First-principles data

Within DFT-r2SCAN, BaSrHf2O6 [P4/mmm] is found to have a density of 7.965 g/cm³, a mean distance to the nearest neighbour of 2.229 Å, a lattice constant a of 4.134 Å, a lattice constant c of 8.268 Å and a mean distance from the Sr site to its 4 nearest neighbours of 2.886 Å.
CGe14Si [P3m1] was studied in DFT-r2SCAN, where its density equals 5.150 g/cm³, its mean distance to the nearest neighbour equals 2.360 Å, its lattice constant a equals 3.911 Å, its lattice constant c equals 25.73 Å and its mean distance from the C site to its 4 nearest neighbours equals 2.250 Å.
Hg2Mn6S7Se [P3m1] was studied in DFT-r2SCAN (remark: not the ground state), where its density equals 4.529 g/cm³, its mean distance to the nearest neighbour equals 2.455 Å, its lattice constant a equals 4.079 Å, its lattice constant c equals 26.31 Å and its mean distance from the Mn site to its 4 nearest neighbours equals 2.464 Å.
HfVSn2S8 [P3m1] (spins alternating (0001) planes) was studied in rVV10, where its density equals 4.536 g/cm³ and its mean distance to the nearest neighbour equals 2.553 Å.